Simulation summary

At the LAK on r2SCAN geometries level, an O atom (bonded to 1 In, 1 Ga and 2 Zn at 1.87 to 2.38 Å) in a-InGaZnO4 at a low density of 5.24 g/cm³ (quenched sample no. 8, free of defects) (remark: such values missed their lab check; a learned potential made the glass) shows an electric quadrupole coupling constant C_Q of the O-17 nucleus of -3.03 MHz.